DFT results

Calculations on Pb substituting for Ga (site 3 of 3) in Ga5AlAs3Sb3 [R3] (1 in 10) with MS2 (remark: doubtful: it includes the strain energy of another functional's geometry) yield a substitutional energy of 1.60 eV.
With LDA, we obtain for rhombohedral TlGaPAs (11-20) [R3m] (8.3 Å film) an E_surf of 0.63 J m-2.
With MACE-MPA-0 (machine-learned potential), we obtain for a Cr-for-Mn substitution in cubic MnAu [Pm-3m] (1 in 16) (remark: not the ground state) a substitutional energy of 0.48 eV.
With PBEsol, we obtain for tetragonal In2AlSb3 [I-4m2] a formation energy per atom of -0.08 eV per atom.
With PBE, we obtain for an O-for-N substitution (next to 3 Hf and 3 Zr) in rhombohedral Hf2Zr2CN3 [R-3m] (1 in 12) a lattice constant a of 3.252 Å, a c lattice constant of 31.89 Å, a ⟨d⟩ from the doped site to its 6 NNs of 2.378 Å and a change in average atomic volume of 0.121 %.
Calculations on a (110)-oriented film of HfSnS4 (about 8 Å thick ({100} on the underlying cubic axes)) with r2SCAN yield a computed bandgap energy of 1.19 eV.
Calculations on Cd3ZnTe4 [Amm2] with PET-OMAD-S+D3(BJ) (machine-learned potential) yield a formation energy per atom of -0.27 eV per atom.
Calculations on a neutral vacancy on the W sublattice (site 3 of 3) in trigonal NbW3S4Se4 [P3m1] (36-atom cell) with PBE+D3(BJ) yield an average DOS within approximately ±0.4 eV of the Fermi level of 0.406 states/eV per atom.
With PET-OMAD-S (machine-learned potential), we obtain for tetragonal HfTi2N3 (1 1 0) [I4/mmm] (4.4 Å film) an E_surf of 1.38 J m-2.
With LDA, we obtain for a neutral vacancy on the Si sublattice (site 3 of 7) in trigonal ordered Sn0.125Si0.875 [P3m1] (32-atom cell) an average DOS within approximately ±0.4 eV of the Fermi level of 0.187 states/eV per atom.
Calculations on monoclinic ordered Sn0.75Si0.25O2 [P2/m] with r2SCAN yield a formation energy per atom of -2.02 eV per atom.
Calculations on orthorhombic W2Ag (0 0 1) [Fmmm] (6.9 Å film) with EAM (force field) yield an E_surf of 3.08 J m-2.
With PBE, we obtain for the (001) surface of epsilon-Ti2N [P42/mnm] (7.6 Å film) an electron work function of 3.17 eV.
Calculations on cubic ordered Al0.25Ga0.75P [P-43m] with PET-OMAD-S+D3(BJ) (machine-learned potential) yield an average volume per atom of 19.7 A^3/atom.
Calculations on a sheet of Sn2Pt2S7Se [Cm] (2 layers) with PBE+D3(BJ) yield a conduction-band effective mass of 0.76 m0.
With LDA, we obtain for Cl substituting for Te in CdTe [R3m] (under +1% of biaxial strain in the (111) plane, 25% Cl) a computed largest spacing between adjacent energy levels near the Fermi level of 0.318 eV and a computed E_LUMO − E_HOMO of 0.000 eV. In experiments on undoped CdTe (F-43m), the band gap is 1.56 eV (0 K).